DFT results

ScYTa2O8 in P2
functional: GGA-PBEsol
volume per atom: 12.0 Å³ per atom